Computed values

* triclinic Cu₂AsO₄ in P1̄, triclinic: HSE06 calculated minimum direct band gap 1.31 eV
* tetragonal Na₂AmCl₆ in P4₂/mnm, tetragonal: r²SCAN+rVV10 calculated minimum direct band gap 0.73 eV, calculated band-gap energy (incl. SOC) 0.61 eV
* monoclinic RhGeS₃ in C2/m, monoclinic: HSE06 calculated minimum direct band gap 1.25 eV, calculated band-gap energy (incl. SOC) 1.14 eV
* In2Ga3P3S3 in Pmm2: HSE06 calculated minimum direct band gap 2.16 eV, calculated band-gap energy (incl. SOC) 2.16 eV